Formula  Case  Functional  Remark  Result
Sn on In's site with added F near the interface of amorphous HfO2 on amorphous In2O3  0.3 Å into the amorphous In2O3 from interface 1  r2SCAN  one site in one model; a metastable level in HSE06; the glass itself may hold the carrier; its depth differs with its charge; the same calculation in HSE06 missed its lab check  Et − Ev (+1/0), a-In2O3 0.19 eV
one N atom on free-standing monolayer h-BN with a four-atom hole (one N and its three neighbours)  where it lands  r²SCAN+rVV10  bonds of the sheet break open  distance to the membrane center plane 0.00 Å; QTAIM charge of N 0.07 e; atomic magnetic moment of N, integrated over the PAW sphere 0.00 Bohr magnetons; shortest distance from the guest N to the sheet's N 1.31 Å; maximum atomic displacement in the sheet 0.37 Å; total magnetic moment μ_tot (spin contribution) 1 Bohr magnetons